{"compound": "clean α-Al2O3(0001) slab", "system": "surface O atom (bonded to 3 Al, and to Si of the adsorbate; level with the adsorbate-free surface's top heavy atom; one of 3 alike) beside reacted SiCl2 (split into Si (on O) and 2 × Cl (on Al)), adsorbate coverage of 0.73 per nm²", "method": "HSE06 ΔSCF on r²SCAN+rVV10 geometries", "remark": "its lab check passed, but had no case like this; other products may be lower", "core-level O 1s binding energy (from the vacuum level of the adsorbate-free surface, calibrated to one measured line) [eV]": 536.22, "core-level O 1s binding-energy shift (relative to the substrate's own line) [eV]": 0.99}
{"compound": "uncovered (111) face of rhodium", "system": "band of the symmetric Rh-O stretch of O bonded to three Rh (one mode per cell) at the reacting site after the step OMe* → O* + CH3* (earlier: OMe is adsorbed alone), 1.0 nm² supercell", "method": "PBEsol", "remark": "the product may have lower forms", "mean length of the stretching bonds [Å]": 1.983}
{"compound": "orthorhombic Ta3N5 (tantalum nitride)", "space_group": "Cmcm", "system": "tantalum-site gadolinium (Gd(Ta)), 4c site, 6-fold coordinated by nitrogen, average site–N distance 2.08 Å", "method": "r2SCAN", "remark": "this charge state isn't settled", "distance from the Gd atom to its nearest neighbour, N (charge +2) [Å]": 2.30, "displacement of the Gd atom from the lattice site (charge +2) [Å]": 0.30, "distance from the Gd atom to its nearest neighbour, N (charge +1) [Å]": 2.28, "displacement of the Gd atom from the lattice site (charge +1) [Å]": 0.25}
{"compound": "amorphous In-Zn oxide (In:Zn = 5:1)", "system": "In atom (neighbours O at 2.05, 2.06, 2.15, 2.15 and 2.24 Å; nearest metal In at 3.20 Å; 2.44 Å from the defect) at an O vacancy (charge +2; the missing O was bonded to 2 In and 2 Zn; nearest metals Zn at 2.3 Å, In at 2.4 Å, In at 2.4 Å, Zn at 2.7 Å and In at 3.8 Å)", "method": "LAK ΔSCF on r²SCAN geometries", "remark": "not checked against measurements; a learned potential made the glass; without the cell's charged background, about 0.2 eV higher per unit of positive charge", "core-level In 3d binding-energy shift (relative to its element's mean in the defect-free film) [eV]": 0.40}
{"compound": "hexagonal Ti2AlN (titanium aluminum nitride)", "space_group": "P63/mmc", "system": "migration of the oxygen interstitial, along [001], the slowest diffusion direction", "method": "r²SCAN + harmonic transition-state theory", "remark": "not checked against measurements; one saddle of the network is mostly a move of host atoms, with an assumed prefactor", "log10 of the diffusivity in m²/s (100 °C)": -80.9, "log10 of the diffusivity in m²/s (400 °C)": -47.2, "log10 of the diffusivity in m²/s (800 °C)": -31.6, "activation energy of diffusion (Arrhenius slope at 400 °C) [eV]": 5.60, "log10 of the diffusion prefactor D0 in m²/s (400 °C)": -5.3}
{"compound": "SiH2I2(a) → SiHI2(a) + H(a) on Si-terminated t-MoSi2(112) predosed to a coverage of 5.6 I atoms/nm²", "system": "1.24 nm² surface supercell", "method": "r²SCAN+rVV10//rev-vdW-DF2", "remark": "the same calculation in rev-vdW-DF2 missed its lab check on clean surfaces' barriers; the barrier may be far too high, as the path may not begin at the reactant's lowest pose; the surface itself rearranges; the layer rearranges into a higher form than its reference, and a lower one may exist; the search may have missed a lower arrangement of the layer; the clean surface was searched harder than the layer", "energy of the transition state less that on the clean surface, both relative to the gas [eV]": 1.28}
{"compound": "diamond cubic Si", "space_group": "Fd-3m", "system": "substitutional bismuth atom (Bi(Si)), charge 0, spin 1/2, about Td symmetry, nucleus: Si with 4 Si at 2.36 Å, 6.67 Å from the atom with the most spin, mean of 4 alike", "method": "r²SCAN on HSE06 geometries", "remark": "the cell is far too small for this state; the isotropic part lacks core polarization", "isotropic ²⁹Si hyperfine coupling a [MHz]": -7.27, "axial ²⁹Si hyperfine coupling b (A∥ = a + 2b) [MHz]": -0.07}
{"compound": "galena (PbS)", "space_group": "Fm-3m", "system": "sulfur-site germanium (Ge(S))", "method": "r²SCAN+rVV10", "remark": "a lower state may be missing", "unpaired electrons (charge -1)": 1, "unpaired electrons (charge -2)": 0.0, "local moment on the Ge atom (charge -1, in its PAW sphere) [μB]": 0.14}
{"compound": "amorphous 1:3:6 indium-gallium-zinc oxide", "system": "Zn atom (neighbours O at 1.90, 1.90 and 2.00 Å; H at 1.63 Å; nearest metal Zn at 2.82 Å; 1.63 Å from the defect) at interstitial H (charge -1; as H on metal; nearest metals Zn at 1.6 Å, Zn at 1.7 Å, Zn at 2.8 Å, Zn at 2.8 Å and Ga at 2.9 Å)", "method": "LAK ΔSCF on r²SCAN geometries", "remark": "not checked against measurements; a learned potential made the glass; usually not the lowest form at this charge; includes a lasting rearrangement of the glass; without the cell's charged background, about 0.2 eV higher per unit of positive charge", "core-level Zn 2p binding-energy shift (relative to its element's mean in the defect-free film) [eV]": -0.39}
{"compound": "aqueous ionization of [Ba(C2H4NO2)(H2O)8]⁺ to [Ba(C2H4NO2)(OH)(H2O)6] and H⁺ accompanied by H2O loss", "system": "ligand, in any protonation state: glycinate", "method": "ωB97M-V/SMD//B3LYP-D4 with 12 explicit outer waters", "remark": "this method missed its lab check; the method's mean absolute error on like measurements is 1.6 log units", "pKa at 25 °C": 15.8, "standard Gibbs energy of reaction at 25 °C [kJ/mol]": 89.9}
{"compound": "V_O filled by one H in amorphous Ga-Sn-O, Ga:Sn = 1:1", "system": "mean over sites, Fermi level at the conduction band minimum, against ½O2 and ½H2", "method": "r2SCAN", "remark": "a learned potential made the glass; not checked against measurements", "formation energy (charge +1) [eV]": 3.22}
{"compound": "Cl_i in an a-HfO2 stack with TiN(001) electrodes on both sides", "system": "2.3 Å from the terminating plane of the electrode at interface 1, density per area 8.6×10¹³ cm⁻²", "method": "r2SCAN", "remark": "one site in one model; the defect moves or rebonds away from this site; includes a wider rearrangement of the stack; only its sign was checked against measurements", "shift of the electron barrier (positive if the effective work function rises) [eV]": 0.07}